Simulation summary

Au4InBiSb2 (gold indium bismuth antimonide) (I4/mmm, tetragonal), neutral antimony vacancy, 32-atom cell, from the pure elements / DFT-PBEsol / formation enthalpy 1.15 eV
intermetallic LaTi2Zn9 (C2/m, monoclinic), neutral titanium vacancy, 36-atom cell, from the pure elements / optPBE-vdW (remark: doubtful: it includes the strain energy of another functional's geometry) / formation enthalpy 1.85 eV
Ti3SnO8 (titanium tin oxide) (Immm, orthorhombic) / PET-MAD-S 1.6+D3(BJ) (machine-learned potential) / E_mix (ref. SnO2 and TiO2, both P42/mnm) 25.70 meV per atom
AlB4N4As (I-4m2, tetragonal), neutral arsenic vacancy, 50-atom cell, from the pure elements / PET-OMat-S (machine-learned potential) / formation enthalpy -4.53 eV
Cd3Pb3S5Se (P1, triclinic), neutral native selenium interstitial, 24-atom cell, from the pure elements / r²SCAN+SOC (remark: doubtful: it includes the strain energy of another functional's geometry) / formation enthalpy 1.57 eV
Rh6SrGeAs3 (P-6m2, hexagonal), neutral native strontium interstitial, 33-atom cell, from the pure elements / DFT-PBEsol (remark: doubtful: a reported test of magnetic order or of stability may not show what is said of it) / formation enthalpy 6.66 eV
intermetallic Hf2CrRh (P4/mmm, tetragonal), (110) slab, 4.5 Å film / HISS / electronic DOS in a window of about ±0.2 eV centered on the Fermi energy 0.546 states/eV per atom / spin polarization P close to the Fermi level -33.71 % / maximum local spin moment 3.789 μ_B
U2IrC2 (uranium iridium carbide) (I4/mmm, tetragonal), neutral hydrogen interstitial, 25-atom cell, from the pure elements / OFR2 (remark: doubtful: it includes the strain energy of another functional's geometry) / formation enthalpy -0.18 eV
AlAsSiS (P3m1, trigonal), free-standing 2D crystal, 3 layers / r²SCAN+D4+SOC / directionally averaged hole effective mass (harmonic mean) 0.182 m0
intermetallic ScHf4Rh5 (P4/mmm, tetragonal), (101) slab, 9.5 Å film / PET-MAD-S 1.6 (machine-learned potential) / surface energy per unit area 2.32 J m⁻²
B3P2Sb (P3m1, trigonal), silicon on the phosphorus site (site 4 of 4), 1 in 16 / DFT-HSE06 (remark: doubtful) / energy of substitution 0.98 eV
ZrTi4VN6 (zirconium titanium vanadium nitride) (P1, triclinic) / DFT-HSE06 / electronic DOS in a window of about ±0.4 eV centered on the Fermi energy 0.309 states/eV per atom
La6SbBi5 (C2/m, monoclinic) / DFT-HSE06 (remark: doubtful: it includes the strain energy of another functional's geometry) / E_form -1.34 eV per atom
ordered Sn0.125Ge0.125Si0.75 (Pmm2, orthorhombic), neutral silicon vacancy (site 3 of 6), 32-atom cell / optB86b-vdW / calculated energy separation between the highest filled and lowest empty states 0.000 eV
PbSiGe3O9 (P-6c2, hexagonal) / DFT-r2SCAN / E_form -1.96 eV per atom
SnSiGe2 (Pmc21), neutral Si-on-Ge antisite (site 2 of 2), 32-atom cell, from the pure elements / DFT-PBEsol (remark: doubtful: it includes the strain energy of another functional's geometry) / formation enthalpy 0.08 eV
intermetallic BaSrZn2Sn2 (P-3m1, trigonal), neutral antisite zinc on the tin sublattice, 24-atom cell, from the pure elements / DFT-r2SCAN / formation enthalpy 1.52 eV
MnGa2O4 (C2/m), (110) surface, 8.6 Å film / N12 (remark: not the ground state) / EA 3.74 eV
LaLu3Cr4C2Si4 (Amm2) / PET-OMat-S (machine-learned potential) / B_0 104 GPa
CrS2 (chromium sulfide) (R3m, rhombohedral), free-standing 2D crystal, 2 layers / DFT (LDA) (remark: doubtful) / EA 5.06 eV
HfGe2 (hafnium germanide) (C2/c, monoclinic), tantalum on the hafnium site, 1 in 10 / DFT-HSE06 / energy of substitution 1.45 eV
BSe, neutral B-on-Se antisite in a sheet, 36-atom cell / DFT-r2SCAN / separation of the outermost nuclei along the surface normal 3.558 angstrom / average outward breathing displacement of the defect's nearest neighbours -0.160 angstrom / largest host-atom relaxation distance 0.168 angstrom
ilmenite-type ZnSiO3 (R-3), Mg substituting for Si, 1 in 14 / BEEF-vdW / total spin moment per cell 1.998 μ_B / maximum local spin moment 0.120 μ_B
CaRhSi (calcium rhodium silicide) (P4/nmm, tetragonal), (100) slab, 14.3 Å film / DFT-PBEsol / electronic DOS in a window of about ±0.2 eV centered on the Fermi energy 0.587 states/eV per atom